First-principles data

| formula | system | method | remark | result |
|---|---|---|---|---|
| a 5-atom Co cluster on bare WC(0001), ending in W | unreacted with the surface | RPBE | the same calculation in r2SCAN+rVV10 missed its lab check | energy of the heaped or upright form less the flat-lying form 1.33 eV |
| polar orthorhombic (Pca21) ZrO<sub>2</sub> with La on 6.25% of the cation sites and Mo on 3.12% of the cation sites | 0 GPa, Zr<sub>29</sub>La<sub>2</sub>MoO<sub>64</sub> quasirandom supercell, single configuration | HSE06 | not checked against measurements | calculated band gap (counting any defect levels) 3.57 eV |